DFT results

With PBEsol on HSE06 geometries, we obtain for the nitrogen-nitrogen pair (N_O–N_O) in A-type lanthana (charge -1, spin 1/2, on the O site with 6 La at a mean 2.73 Å and the O site with 4 La at a mean 2.39 Å, about Cs symmetry, nucleus: La with 6 O at 2.37 to 2.80 Å and 1 N at 2.74 Å, 2.74 Å from the atom with the most spin) (remark: this charge is never the stable one; the isotropic part lacks core polarization) an isotropic ¹³⁹La hyperfine coupling a of -17.3 MHz and an axial ¹³⁹La hyperfine coupling b (A∥ = a + 2b) of -1.21 MHz.
Calculations on an O atom (bonded to 1 In and 2 Ga at 1.81 to 2.20 Å) in amorphous InGaO_x (In/Ga = 1/5) (defect-free, quenched sample 6) with r2SCAN (remark: such values missed their lab check; a learned potential made the glass) yield a quadrupole coupling C_Q of ¹⁷O of 5.35 MHz and a field-gradient asymmetry η of 0.34.
Calculations on Hf(N(CH3)2)3(C5H5) adsorbed on the mixed Hf–N termination of HfN(100) with RPBE//rev-vdW-DF2 (remark: the same calculation in rev-vdW-DF2 missed its lab check; some starts fell apart, so it may be short-lived) yield a formation energy (against Hf(N(CH3)2)3Cp(g)) of 0.85 eV and a formation energy (against Hf(s), CH4(g), NH3(g) and H2(g)) of 12.25 eV.
Calculations on Ge substituting for Si at the vacancy-type Frank partial dislocation in cubic Si (silicon) in Fd-3m, no. 227 (Burgers vector 1/3⟨111⟩, line along ⟨110⟩, fault plane (111), core structure: 5/7 ring, with every atom fourfold, one defect per 15.4 Å of line) with r2SCAN yield a distance from Ge to its nearest atom (at the core, charge 0) of 2.42 Å, a Löwdin charge of Ge (at the core, charge 0) of -0.07 e, a distance of its best site from the core's centre (charge 0) of 3.7 Å and an excess Voronoi volume of its best site in the clean core (charge 0) of 9.8 %.
With DD-PBE0 on HSE06 geometries, we obtain for phosphorus-site germanium in zinc-blende indium phosphide (charge 0, spin 1/2, about C1 symmetry, nucleus: P with 4 In at 2.55 to 2.58 Å, 4.13 Å from the atom with the most spin) (remark: sensitive to the k-mesh; the isotropic part lacks core polarization) an isotropic ³¹P hyperfine coupling a of 15.6 MHz and an axial ³¹P hyperfine coupling b (A∥ = a + 2b) of 15.8 MHz.
With LAK on r2SCAN geometries, we obtain for an In atom (bonded to 7 O; 3.80 Å from the defect) at interstitial H (charge -1; as H on metal; nearest metals Zn at 1.8 Å, In at 1.8 Å, Zn at 3.2 Å, Ga at 3.4 Å and Ga at 3.7 Å) in a-In–Ga–Zn–O with cation ratio In:Ga:Zn = 4:1:1 (remark: such values missed their lab check, which had only other elements; a learned potential made the glass; usually not the lowest form at this charge; includes a lasting rearrangement of the glass) a quadrupole coupling C_Q of ¹¹⁵In of -243 MHz.
With r2SCAN with HSE06 band edges, we obtain for Fe on Pb's site in PbZrO3 in Pbam (on the 4g site with 4 O neighbours at a mean 2.50 Å, in the growth that favours it most, with chemical potentials relative to the elements of -0.53 eV for Fe and 0 eV for Pb) (remark: the defect may not keep this charge in a larger cell; not checked against measurements) a formation energy with Fermi level at valence band top (charge +4) of -0.68 eV.
Calculations on SiCl4* → SiCl3* + Cl* on O-precovered, Si-terminated Mo3Si(110) (8.9 O/nm²) (1.35 nm² cell) with harmonic transition-state theory on optB88-vdW//rev-vdW-DF2 (remark: the same calculation in rev-vdW-DF2 missed its lab check on clean surfaces' barriers; the layer has a lower arrangement that the search missed; the layer rearranges into a higher form than its reference, and a lower one may exist) yield a log10 of the forward rate constant in s⁻¹ (200 °C) of -1.7, a log10 of the forward rate constant in s⁻¹ (300 °C) of 0.7, a log10 of the forward rate constant in s⁻¹ (400 °C) of 2.4 and a log10 of the reaction probability per collision from the gas (300 °C, if the layer doesn't block it) of -9.9.
With HSE06, we obtain for the titanium-oxygen pair (Ti_In–O_i) in c-indium(III) oxide (charge +2, spin 1/2, on the In site with 6 O at a mean 2.19 Å, about C1 symmetry, nucleus: O with 1 O at 1.31 Å, 1 Ti at 2.13 Å and 1 In at 2.27 Å, part of the defect and with the most spin) an isotropic ¹⁷O hyperfine coupling a of -46.9 MHz, an axial ¹⁷O hyperfine coupling b (A∥ = a + 2b) of -94.0 MHz, a net spin on the atom (in its Voronoi cell) of 0.531 electrons, a net s spin on the atom (in its PAW sphere) of 0.009 electrons and a net p spin on the atom (in its PAW sphere) of 0.450 electrons.
With r2SCAN+rVV10, we obtain for an isolated Sb adatom at a close-packed step edge of Au(100) a distance to the nearest Au atom (at the step's foot) of 2.75 Å, a Bader charge (at the step's foot) of 0.54 e and a magnitude of its Hirshfeld spin moment (at the step's foot) of 0.00 μB.
With r2SCAN+rVV10, we obtain for diamond(100)-(2×1), with one H on each dimer atom, after adsorbing 1.0 HCl per nm² (1.01 nm² cell) (remark: a rebuilt layer, which a real surface needn't reach; this method missed its lab check on level shifts) a shift of the vacuum level from the unmodified surface (against the potential deep in the slab) of 0.36 eV.
With r2SCAN, we obtain for an In atom (bonded to 6 O; to 5 O without the defect; 3.98 Å from the defect) at an O vacancy (charge +2; the missing O was bonded to 1 In and 2 Ga; nearest metals In at 2.1 Å, Ga at 2.2 Å, Ga at 2.4 Å, Ga at 3.0 Å and Ga at 3.7 Å) in amorphous InGaO_x (In/Ga = 1/2) (remark: not checked against measurements; a learned potential made the glass; includes a lasting rearrangement of the glass; without the cell's charged background, about 0.2 eV higher per unit of positive charge; with the core hole its sign may differ) an initial-state In 1s binding-energy shift (relative to its element's mean in the defect-free film) of 0.19 eV and an initial-state In 1s binding-energy shift (relative to the same atom without the defect) of -0.37 eV.
With HSE06, we obtain for the niobium-yttrium pair (Nb_Zr–Y_Zr) in monoclinic zirconium dioxide (charge +1, spin 1/2, about C1 symmetry, nucleus: Zr with 7 O at 2.07 to 2.19 Å, 2.19 Å from the atom with the most spin) (remark: the isotropic part is numerically unsure by about 3 MHz; the isotropic part lacks core polarization) a principal ⁹¹Zr hyperfine value (smallest in size) of 9.25 MHz, a principal ⁹¹Zr hyperfine value (middle in size) of 10.2 MHz and a principal ⁹¹Zr hyperfine value (largest in size) of 11.4 MHz.
Calculations on the reaction H(g) + SiH2Cl* → SiH2* + HCl(g) (abstraction by a radical) at a surface Si atom on otherwise H-passivated 3C-SiC(001)-2×1 (a neighbouring Si bears H, 1.52 nm² cell) with RPBE//r2SCAN+rVV10 (remark: r2SCAN+rVV10 missed its lab check on barriers) yield an activation barrier (from the adsorbed state) of 0.32 eV, a transition-state energy (relative to the separated reactants) of 0.42 eV, a reverse barrier (from the adsorbed products) of 0.55 eV and an overall barrier (largest rise from any state to a later one, desorption included) of 0.42 eV.
Calculations on a SrZrO3-based perovskite alloy with 1 Na on the Sr sublattice and 1 F on the O sublattice per 8 formula units (lowest arrangement found, stress-free, space group Pm, pseudocubic axes a ≤ b ≤ c) with LDA (remark: not checked against measurements) yield a lattice constant a of 4.046 Å, a lattice constant b of 4.050 Å, a lattice constant c of 4.054 Å, a volume per formula unit of 66.43 Å³, a mean bond angle at the anions that join octahedra of 153.8 degrees and a largest deviation of a cell angle from 90° of 0.6 degrees.
Calculations on Pt on Ga's site in CuAu-I ordered InGaAs2 in P-4m2 (In and Ga in alternate (001) planes (the real alloy is mostly random), charge -1) with r2SCAN (remark: such values missed their lab check, which had only other elements; one k-point can split like atoms by about 0.3 eV) yield an initial-state In 3d binding-energy shift from the perfect crystal (mean over 2 atoms 4.0 Å from the defect's centre) of -0.19 eV, an initial-state In 3d binding-energy shift from the perfect crystal (mean over 6 atoms 4.1 Å from the defect's centre) of -0.22 eV and an initial-state Ga 2p binding-energy shift from the perfect crystal (mean over 4 atoms 4.3 Å from the defect's centre) of -0.46 eV.
With r2SCAN, we obtain for palladium in an interstitial position in wurtzite zinc oxide (in the lowest form on its migration path) (remark: a rival form or path lies close; not checked against measurements) a relaxation volume (charge +1, Fermi level at the valence band top) of 19.2 Å³ and a relaxation volume (charge +1, Fermi level at the conduction band bottom) of 20.8 Å³.
Calculations on atomic I on the (0001) facet of Ru precovered with 3.1 N,N′-dimethylacetamidinate ligands per square nanometre (1.59 nm² cell, Me-amd: N,N'-dimethylacetamidinate) with r2SCAN+rVV10//rev-vdW-DF2 (remark: the same calculation in rev-vdW-DF2 missed its lab check on clean surfaces; the clean surface's cell may differ in width) yield a change in adsorption energy from the clean surface (positive if weaker) of 0.49 eV.
Calculations on an In atom (bonded to 5 O; 3.05 Å from the defect) at interstitial H (charge -1; as H on metal; nearest metals Zn at 1.9 Å, In at 1.9 Å, In at 2.1 Å, In at 3.1 Å and In at 3.2 Å) in a-In–Ga–Zn–O with cation ratio In:Ga:Zn = 3:1:1 with HSE06 on r2SCAN geometries (remark: such values missed their lab check, which had only other elements; a learned potential made the glass; usually not the lowest form at this charge; includes a lasting rearrangement of the glass) yield a quadrupole coupling C_Q of ¹¹⁵In of -288 MHz.
Calculations on bismuth-site rhodium in rhombohedral bismuth(III) selenide in R-3m, no. 166 (in the growth that favours it most, with chemical potentials relative to the elements of -0.63 eV for Rh and -0.39 eV for Bi) with r2SCAN+rVV10 with HSE06 band edges (remark: not checked against measurements) yield a formation energy with Fermi level at valence band top (charge +2) of 1.44 eV, a formation energy with Fermi level at valence band top (charge 0) of 0.99 eV and a formation energy with Fermi level in mid gap of 0.99 eV.
With r2SCAN on HSE06 geometries, we obtain for the lithium-hydrogen pair (Li_Al–H_i) in 2H-aluminum nitride (charge 0, spin 1/2, about Cs symmetry, nucleus: N with 3 Al at 1.82 to 1.85 Å and 1 Li at 1.89 Å, 3.41 Å from the atom with the most spin, mean of 2 alike) a quadrupole coupling eQVzz/h of ¹⁴N of -0.55 MHz and a net spin on the atom (in its Voronoi cell) of 0.042 electrons.
With HSE06, we obtain for the boron-nitrogen pair (B_N–N_B) in h-boron nitride in P63/mmc, no. 194 (at the measured lattice, charge -1, spin 1/2, about C1 symmetry, nucleus: B with 2 N at 1.44 to 1.49 Å and 1 B at 1.60 Å, with the most spin) (remark: this charge is never the stable one; in a test radical the isotropic part was over 25% off the all-electron value) a principal ¹¹B hyperfine value (smallest in size) of -17.1 MHz, a principal ¹¹B hyperfine value (middle in size) of -19.3 MHz, a principal ¹¹B hyperfine value (largest in size) of 39.8 MHz and a core-polarization part of the isotropic ¹¹B hyperfine coupling of -26.0 MHz.
With RPBE on rescaled r2SCAN geometries, we obtain for an unsupported (10-11) film with a thickness of 0.63 nm, made of hexagonal Re (rhenium) in P63/mmc, no. 194 (6 atomic layers, both faces Re-terminated and cut 0.35 Å above the next layer, 300 K, current along [1-210]) (remark: not checked against measurements) a ballistic conductance per width of 11.6 G₀/nm, a ballistic conductance per cross-sectional area of 1.41 ×10¹⁵ S/m², a ratio to the bulk's ballistic conductance per area of 1.28 and a ratio to the bulk's conductivity (at the same constant relaxation time) of 1.05.
Calculations on the reaction Y-O + NH3 → Y-NH2 + H-O of one molecule with one Y-O bond in amorphous Y2O3 (at one 2.19 Å bond picked for a low transition state, with the attacked Y bonded to 6 O, and the leaving O to 3 Y at angles of 113° and 124° to the bond, with the molecule beside it, before it reacts) with r2SCAN+rVV10 (remark: a learned potential made the glass; other bonds change too) yield a Bader charge of the attacked Y of 2.18 e, a Bader charge of the leaving O of -1.44 e, a Bader charge of the molecule's N of -1.41 e and a Bader charge of the transferred H of 0.48 e.